Simulation summary

r2SCAN gives AlF2 (space group Imma, #74) a formation energy per atom of -3.25 eV per atom.
r²SCAN+rVV10 predicts that Bi2MnS4 (space group C2/m) has a formation energy per atom of -0.64 eV per atom.
r²SCAN+U gives Ni8Nb15WO48 (space group P1) a formation energy per atom of -2.60 eV per atom.
r2SCAN gives RbK2Li9Nb12O24 (space group P-31m) a formation energy per atom of -2.51 eV per atom.